First-principles data

Calculations on rhombohedral ordered Hg0.2Zn0.8S (R3m) ([0001], [11-20] shear strain component = +1.2%) with DFT (PBE) (remark: doubtful) yield a directional harmonic mean hole mass ⟨1/mh*⟩⁻¹ of 0.460 m_e, an elastic strain energy of 0.196 meV/atom and a shear stress of 0.243 GPa.

Calculations on a sheet of MoTe2 (molybdenum(IV) telluride) with DFT-LDA yield a directional harmonic mean hole mass ⟨1/mh*⟩⁻¹ of 0.678 m_e.

Calculations on monoclinic YCuSe2 (P21/c) ((100)-plane biaxial strain: +1.5%) with DFT (PBEsol) yield a directional harmonic mean hole mass ⟨1/mh*⟩⁻¹ of 0.283 m_e, an elastic strain energy of 3.524 meV/atom and an average in-plane stress (σxx + σyy)/2 (tensile > 0) of 1.860 GPa.

With DFT (PBE), we obtain for Ge5S3Se2 (Imm2) a directional harmonic mean hole mass ⟨1/mh*⟩⁻¹ of 0.131 m_e.

With DFT (PBEsol), we obtain for orthorhombic AlPO4 (aluminium orthophosphate) (Pnma) a directional harmonic mean hole mass ⟨1/mh*⟩⁻¹ of 1.811 m_e.

With DFT (PBEsol), we obtain for a sheet of ordered Sn0.5Ge0.5SSe a directional harmonic mean hole mass ⟨1/mh*⟩⁻¹ of 0.534 m_e.

Calculations on trigonal TiSiC2 (P3m1) with AM05 yield a directional harmonic mean hole mass ⟨1/mh*⟩⁻¹ of 0.376 m_e.

Calculations on rhombohedral ordered AlP0.6As0.4 (R3m) (+4.5% (0001) biaxial strain, out-of-plane dimension fixed) with PBE+D3(BJ) yield a directional harmonic mean hole mass ⟨1/mh*⟩⁻¹ of 0.280 m_e.